Q: What does GGA-PBEsol give for BaMgYTaO6 [F-43m, no. 216]?
A: The volume is 12.5 Å^3/atom.